Compound, Symmetry, Case, Method, Remark, Result
monoclinic HfO2, P21/c, "Ti on Hf's site next to interstitial F, charge -2, spin 1/2, about C1 symmetry, nucleus: Hf with 7 O at 2.06 to 2.24 Å, 3.37 Å from the atom with the most spin", PBEsol on HSE06 geometries, hardly checked against measurements for such a metal; the isotropic part lacks core polarization, ¹⁷⁷Hf Fermi contact hyperfine interaction 11.6 MHz; ¹⁷⁷Hf anisotropic hyperfine parameter b (A∥ = a + 2b) -0.30 MHz
MgZn3Se4, P-43m, "Mo on Zn's site, an ordered alloy", DD-RSH-CAM, -, emission FWHM at 300 K for hole capture in charge state 0 0.35 eV
Al-terminated Ni2Al3(10-11) slab carrying adsorbed Ni(CH3CH(CH3)NCHCHNC(CH3)CH3), -, -, rev-vdW-DF2, -, net charge of the adsorbed species by Bader analysis -3.26 e; work function change upon adsorption at one adsorbate per 1.93 nm² -0.17 eV; maximum harmonic vibrational wavenumber of the adsorbate 3062 cm^-1
reaction AlH3(N(CH3)3)* → AlH3* + N(CH3)3* on Al/Sc-terminated Al3Sc(111) precovered with 3.4 N(CH3)2 per nm², -, cell cross-section 1.16 nm^2, r2SCAN+rVV10//rev-vdW-DF2, "the same calculation in rev-vdW-DF2 missed its lab check on clean surfaces' barriers; the layer rearranges into a higher form than its reference, and a lower one may exist; only an estimate, as no saddle converged", "apparent activation energy relative to the gas-phase reactant -0.03 eV; transition-state energy relative to that on the clean surface, both referenced to the gas phase 0.83 eV"
"bare, unpassivated (-111) surface of the monoclinic polymorph of ZrO2", -, "C atom (bonded to 2 H, O and C; one of 4 alike) of intact adsorbed Si(OEt)4, surface concentration Γ = 0.75 nm⁻²", HSE06 ΔSCF on r2SCAN+rVV10 geometries, "its lab check passed, but had no case like this", binding energy E_b of the carbon 1s level with respect to the vacuum level of the surface without adsorbates (calibrated to one measured line) 291.74 eV
Si2H6* + Cl* → SiH3SiH2* + HCl* on Co/Si-terminated CoSi(100) with 8.5 Cl/nm² precoverage, -, cell cross-section 1.17 nm^2, RPBE//rev-vdW-DF2, "the surface itself rearranges; it may split as it lands; the layer rearranges into a higher form than its reference, and a lower one may exist", barrier height from the separately adsorbed reactants 2.62 eV
"dicobalt hexacarbonyl tert-butylacetylene adsorbed on fluorinated bixbyite In2O3(111), with 3.4 bridging F per nm²", -, "undissociated, 0.56 molecules/nm²", r2SCAN+rVV10, not checked against measurements, binding energy to the surface (negative if bound) -1.14 eV
gaseous Nb2(OiPr)8(OMe)2, -, "from the crystal with space group P-1, 1 formula unit per primitive cell, hypothetical packing copied from the Ta analogue", rev-vdW-DF2, -, dipole moment μ 0.00 D; harmonic wavenumber of the lowest-frequency vibrational mode 22 cm^-1; mean r(Nb–O) 1.998 angstrom; mean Nb···Nb distance of bridged pairs 3.499 angstrom
gas-phase reaction MoCl4 + H2O2 → Mo(OOH)Cl3 + HCl, -, -, ωB97M-V//ωB97X-D3(BJ), this method missed its lab check on transition metals' reaction enthalpies, "enthalpy change from reactants to products at 298 K -7.0 kJ mol⁻¹; Δ_rG(100 °C, 1 bar) -4.9 kJ mol⁻¹; Δ_rG(200 °C, 1 bar) -4.8 kJ mol⁻¹; Δ_rG(300 °C, 1 bar) -4.9 kJ mol⁻¹; Δ_rG(400 °C, 1 bar) -5.1 kJ mol⁻¹"
the reaction CH3CO* → CH3* + CO* on Rh(111) precovered with 11.9 O per nm², -, 1.01 nm² cell, optB88-vdW//rev-vdW-DF2, not checked against measurements, "reaction energy relative to isolated adsorbed species, without coadsorbate interactions -0.37 eV"
an extra Pt atom in amorphous Si3N4, -, mean over cells' lowest sites, r2SCAN+rVV10 on r2SCAN geometries, not checked against measurements; a learned potential made the glass; the guest binds to a flaw of the glass in some cells, ε(2+/0) − E_v 0.62 eV
hydroxylated anatase TiO2(001) slab with 4.7 terminally bound OH per nm² of surface, -, "surface O atom (bonded to 2 Ti, and to Ti of the adsorbate; 1.0 Å below the adsorbate-free surface's top heavy atom) beside the adsorbed product of the step O-Ti(OMe)3* + H2O → O-Ti(OH)(OMe)2* + MeOH (earlier: Ti(OMe)4 monomer binds at O-H and loses OMe as MeOH), surface concentration Γ = 0.78 nm⁻²", PBEsol ΔSCF on r2SCAN+rVV10 geometries, "its lab check passed, but had no case like this; the real surface's full reconstruction is left out; the product may have lower forms", binding energy E_b of the oxygen 1s level with respect to the vacuum level of the surface without adsorbates (calibrated to one measured line) 535.35 eV; XPS chemical shift of O 1s from the substrate component -0.34 eV
the aqueous reaction HOCl + Ge(OH)3(SiH3) → HCl + Ge(OH)3(OSiH3), -, "undissociated molecules at 1 mol/L in pure water, no explicit solvent", ωB97M-V/SMD//B3LYP-D4, checked against only a few measurements, "Δ_rG(25 °C) -360.0 kJ mol⁻¹; reaction energy (electronic, no ZPE or thermal corrections) -363.1 kJ mol⁻¹"
B3 aluminum arsenide, -, "O_As-V_Al, ground-state structure at each charge state q", hybrid DFT (HSE06), it may have changed its form; not checked against measurements, "strain-induced change in formation energy of the defect in charge state -1 with the Fermi level at the valence band maximum, most favourable orientation, (001) biaxial strain of -2% -542 meV"
pristine Ir(111), -, "band of the symmetric C-H stretch of CH3 bonded to Ir (one mode per cell) at the reacting site after the step SiMe3* → SiMe2* + Me* (earlier: SiMe3(NMe2) dissociates at its bond to NMe2), supercell cross-section 1.0 nm²", rev-vdW-DF2, such values missed their lab check in r2SCAN+rVV10; the product may have lower forms, harmonic wavenumber 2917 cm^-1
In-Ga-O in the amorphous phase (In:Ga at. ratio 1:5), -, "Ga atom (bonded to 5 O at 1.86 to 2.20 Å), non-defective cell, melt-quench realization 4", HSE06 on r2SCAN geometries, such values missed their lab check; a learned potential made the glass, C_Q (e²qQ/h) of ⁷¹Ga -27.9 MHz
polar o-HfO2 co-doped on the cation sublattice with Ba (3.12%) and Ta (6.25%), -, "σ = 0, single SQS configuration, Hf29Ta2BaO64", DFT (r2SCAN), not checked against measurements, mean electronic dielectric constant 4.76
hydrogen interfacial diffusion at the coincidence-lattice interface of Mo(110) against Ti(0001), -, "commensurate 15:14 supercell, rotated 0.4°, with Ti strained 1.4%/-0.6%", DFT (r2SCAN), this method missed its lab check; an idealized interface; the defect probably lies lower away from the interface; a lower structure of the clean boundary exists, energy barrier for interstitial hydrogen migration parallel to [-111] 0.45 eV; energy barrier for interstitial hydrogen migration parallel to [1-12] 0.34 eV
bare C54-TiSi2(001), -, "C atom (bonded to 3 H and N; one of 8 alike) of intact adsorbed Ti(NMe2)4, coverage 0.64 per nm²", r2SCAN+rVV10, "the thin slab distorts; the surface is metastable, as it has a lower form; partly dissociated, with a bond stretched by over 18%", "shortest C–H bond 1.09 angstrom; longest C-H bond distance 1.10 angstrom; interatomic distance between bonded C and N atoms 1.47 angstrom; height along the surface normal, measured from the adsorbate-free slab's topmost heavy atom 2.8 angstrom"
"C replacing Si at the CoSi2(111)/Ta(110) coincidence interface (Si-terminated CoSi2, bcc Ta)", -, "interfacial solute density of one atom per 1.22 nm², 5:8 surface cells in coincidence at 24.7°, tantalum layer strained by 0.5% and -1.5%", DFT-PBEsol, "the same calculation in r2SCAN missed its lab check; an idealized interface, with no sites tried inside the Ta; the conductor would break within itself first", "ΔW_sep per solute atom (Rice-Wang), solute on the CoSi2 fracture surface, negative for embrittlement 1.05 eV"
the gas-phase ligand exchange CrO2Cl2 + SiH2I2 → CrO2ClI + SiH2ClI, -, -, transition-state theory with Eckart tunneling on r2SCAN-D4//ωB97X-D3(BJ), not checked against measurements, log₁₀ of the second-order rate constant (cm³ molecule⁻¹ s⁻¹) in the infinite-pressure limit at 100 °C -29.8; log₁₀ of the second-order rate constant (cm³ molecule⁻¹ s⁻¹) in the infinite-pressure limit at 200 °C -26.7; log₁₀ of the second-order rate constant (cm³ molecule⁻¹ s⁻¹) in the infinite-pressure limit at 300 °C -24.7; log₁₀ of the second-order rate constant (cm³ molecule⁻¹ s⁻¹) in the infinite-pressure limit at 400 °C -23.3
rutile germania, P4_2/mnm, "point defect Cd_Ge, ground-state structure at each charge state q", DD-r2SCAN, not checked against measurements, ε(0/-) − E_v 1.33 eV; ∂(ε(0/-1) − E_VBM)/∂P 22 meV/GPa; linear pressure coefficient of E_CBM − ε(0/-1) 30 meV/GPa
aqueous OH⁻ etching of the Si–O bond of Si(OH)3-OC(O)CH3 (cluster model of deposited SiO2), -, "associative attack at 1 molar etchant, with 3 more water molecules included explicitly", ωB97M-V/C-PCM//B3LYP-D4, this method missed its lab check, largest free energy barrier at 25 °C measured from the reactants or any preceding minimum 51.3 kJ mol⁻¹; common logarithm of the transition-state theory (TST) rate per bond per second in 1 molar etchant at 25 °C 3.8
α-cristobalite SiO2(101) surface with 4.9 single silanol groups per nm², -, "band of the rock of CH3 bonded to Si (the highest in wavenumber of 3 such; 3 modes per cell) at the reacting site before the step O-SiMe3* + BCl3 → O-BCl2* + SiMe3Cl (earlier: SiMe3(NMe2) binds at O-H and loses NMe2 as HNMe2), supercell cross-section 1.6 nm²", rev-vdW-DF2, not checked against measurements, IR intensity per cell with the field normal to the surface 17 km/mol
unpassivated surface of amorphous Al2O3, -, "etch step *Al + *OH + HBr(g) → *Al-Br + H2O(g) (HBr turning OH into H2O; once the site has reacted with 1 HBr), at a site with one Al that starts bonded to O at 1.78, O at 1.78, O at 1.86, O at 1.89 and O at 1.90 Å, 1.11 nm² cell", r2SCAN+rVV10, one patch of a glass that a learned potential made, "highest occupied eigenvalue of the reacted slab, referenced to the vacuum level, with no gas-phase products present -7.36 eV; lowest unoccupied orbital energy ε_LUMO of the slab relative to E_vac (post-step, any volatile product removed) -3.29 eV; post-reaction outward dipole of the simulation cell minus that of the pre-reaction surface (any gas-phase product excluded) -0.11 e Å"
aluminum nitride, F-43m, "mode I cleavage on (111), cleaved between atomic layers 1.89 Å apart, one surface Al-terminated and the other N-terminated", DFT (r2SCAN), -, unrelaxed separation energy at an opening displacement of 0.15 Å 0.274 J/m2; unrelaxed separation energy at an opening displacement of 0.3 Å 0.897 J/m2; unrelaxed separation energy at an opening displacement of 0.45 Å 1.679 J/m2; unrelaxed separation energy at an opening displacement of 0.6 Å 2.512 J/m2; unrelaxed separation energy at an opening displacement of 0.8 Å 3.608 J/m2; unrelaxed separation energy at an opening displacement of 1.05 Å 4.859 J/m2
"InGaZnO4 (amorphous, surface OH: 6.9 nm⁻²)", -, "band of the Hf-O stretch of OH bonded to Ga and Hf (one mode per cell) at the reacting site after the step O-HfCl3* + H2O → O-HfCl2(OH)* + HCl (earlier: HfCl4 binds at O-H and loses Cl as HCl), supercell cross-section 1.2 nm²", DFT-PBEsol, "one small patch, and a learned potential made the glass; other bonds also changed, which the equation doesn't show; the product may have lower forms", ⟨d⟩ of the stretching bonds 2.087 angstrom
In-Ga-O in the amorphous phase (In:Ga at. ratio 2:1), -, "O atom (bonded to 3 In and 1 Ga at 2.10 to 2.29 Å), non-defective cell, melt-quench realization 5", HSE06 on r2SCAN geometries, "such values missed their lab check; a learned potential made the glass; the sign means little, as η is near 1", ¹⁷O quadrupole coupling C_Q (eQV_zz/h) -2.07 MHz
"(100) surface of Si0.5Ge0.5 with each dimer capped by OH at silicon and H at germanium, the groups alternating sides along the row", -, "C atom (in C4F6; bonded to 2 C and F) of reacted hexafluorobutadiene (inserted into a surface Ge-Si bond), surface concentration Γ = 0.82 nm⁻²", PBEsol ΔSCF on r2SCAN+rVV10 geometries, "its lab check passed, but had no case like this; one random arrangement of the alloy; other products may be lower; less sure, as electrons probably drifted into a level that the hole pulls down", binding energy E_b of the carbon 1s level with respect to the vacuum level of the surface without adsorbates (calibrated to one measured line) 292.04 eV
"Si-doped AlAs (F-43m, 6.25% of As sites substituted, 1.4×10²¹ cm⁻³)", -, "periodically doped with neutral impurities, r2SCAN cell parameters from before doping, excluding SOC", TASK on r2SCAN geometries, not checked against measurements, "distance of E_F below the VB edge (undoped host, equal number of holes, jellium countercharge) 0.231 eV"
Mo3Si, Pm-3n, B trapped at a vacancy of Mo, r2SCAN+rVV10 on rescaled r2SCAN geometries, not checked against measurements, log10 of the vacancy concentration per host atom required to trap 50% of the B at 100 °C -47.7; log10 of the vacancy concentration per host atom required to trap 50% of the B at 400 °C -26.7; log10 of the vacancy concentration per host atom required to trap 50% of the B at 800 °C -16.9
elementary step Mo(NH3)(CO)4* → Mo(NH2)(CO)4* + H* on β-Mo2N(001) (Mo/N termination), -, -, harmonic transition-state theory on r2SCAN+rVV10//rev-vdW-DF2, the same calculation in rev-vdW-DF2 missed its lab check on barriers, log10 k_fwd (s⁻¹) at 200 °C 0.9; log10 k_fwd (s⁻¹) at 300 °C 2.9; log10 k_fwd (s⁻¹) at 400 °C 4.3